Simulation summary

ZnPd3Cu4 (#229) | SOGGA (remark: doubtful: the cell and its end members may not have kept one structure) | energy of mixing from PdCu and ZnCu in the Pm-3m structure: -47.07 meV/atom